When a (110) slab of ordered Cs₀.₅Na₀.₅Au [P4/mmm] (d_slab = 5.6 Å) is calculated with PBE, the ⟨d_NN⟩ is 3.145 angstrom, the distance between the top and bottom atomic planes of the slab is 3.307 angstrom and the shortest interatomic contact is 2.948 angstrom.

We ran revPBE on a (110) slab of magnesium monoxide (d_slab = 8.9 Å) (remark: doubtful: it includes the strain energy of another functional's geometry) and found that its E_surf is 2.0 J m⁻². When MgO (Fm-3m) is measured, the mean surface energy is 1.2 J/m² (298 K).